Computed values

Q: What does r²SCAN give for CaZn2Al4 (Cmmm, no. 65)?
A: The quadrupole coupling size (Zn) is 5.19 MHz and the highest NQR line (Zn) is 1.51 MHz.

Q: What does r²SCAN give for CaCu2GeSe4 (I-42m, no. 121)?
A: The quadrupole coupling size (Cu) is 9.36 MHz, the highest NQR line (Cu) is 4.68 MHz, the field gradient Vzz (Ge) is -0.034 ×10²¹ V/m², the field gradient's asymmetry (Ge) is 0.00, the quadrupole coupling size (Ge) is 0.160 MHz and the highest NQR line (Ge) is 0.027 MHz.

Task: estimate the r²SCAN+rVV10 result for NaLi2IBr2 (Cmc2_1, no. 36).
Answer: quadrupole coupling size (Li) 0.038 MHz, highest NQR line (Li) 0.020 MHz, field gradient Vzz (I) -3.07 ×10²¹ V/m², field gradient's asymmetry (I) 0.83, quadrupole coupling size (I) 51.0 MHz and highest NQR line (I) 13.9 MHz

Task: estimate the r²SCAN result for MgIrTaO6 (P4_2nm, no. 102).
Answer: quadrupole coupling size (Ta) 1154 MHz and highest NQR line (Ta) 242 MHz

Q: What does r²SCAN give for ScNbRu2 (P4/mmm, no. 123)?
A: The quadrupole coupling size (Nb) is 1.94 MHz, the highest NQR line (Nb) is 0.323 MHz, the field gradient Vzz (Ru) is 0.25 ×10²¹ V/m², the field gradient's asymmetry (Ru) is 0.00, the quadrupole coupling size (Ru) is 2.74 MHz and the highest NQR line (Ru) is 0.823 MHz.

Q: What does r²SCAN give for BaMgAg2In2 (P-3m1)?
A: The quadrupole coupling size (In) is 105 MHz and the highest NQR line (In) is 17.6 MHz.

Q: What does r²SCAN give for NiRh2Cu (P4mm, no. 99)?
A: The quadrupole coupling size (Cu) is 3.08 MHz and the highest NQR line (Cu) is 1.54 MHz.

Task: estimate the r²SCAN result for tantalum monohydride (Cccm, no. 66).
Answer: quadrupole coupling size (H) 0.028 MHz and highest NQR line (H) 0.022 MHz

Q: What does r²SCAN give for ScPd4Au4 (I4/mmm, no. 139)?
A: The quadrupole coupling size (Pd) is 80.5 MHz and the highest NQR line (Pd) is 23.9 MHz.

Q: What does r²SCAN+rVV10 give for RbLaSiTe4 (P2_1/m, no. 11)?
A: The quadrupole coupling size (La) is 41.5 MHz, the highest NQR line (La) is 8.37 MHz, the field gradient Vzz (Si) is -0.47 ×10²¹ V/m² and the field gradient's asymmetry (Si) is 0.84.

Q: What does r²SCAN give for La3In4Ge (I4/mcm, no. 140)?
A: The quadrupole coupling size (Ge) is 5.14 MHz and the highest NQR line (Ge) is 0.857 MHz.

Task: estimate the r²SCAN result for Sr2LaPd2 (P4/mbm, no. 127).
Answer: quadrupole coupling size (La) 41.1 MHz, highest NQR line (La) 8.82 MHz, field gradient Vzz (Pd) -8.81 ×10²¹ V/m², field gradient's asymmetry (Pd) 0.97, quadrupole coupling size (Pd) 141 MHz and highest NQR line (Pd) 37.4 MHz